First-principles data

cubic NiAl (nickel monoaluminide) in Pm-3m, cubic, Ru-O complex (substitutional Ru and off-center substitutional O on two Ni sites), CsCl type structure, 108-site supercell, 4.91 Å apart, on lattice sites 4.05 Å apart, sharing no host neighbours, O beside 4 Al and 1 Ni by PBEsol on rescaled r2SCAN geometries (remark: not checked against measurements; may include binding to the vacancy beside O) → binding energy (positive if they attract) 0.049 eV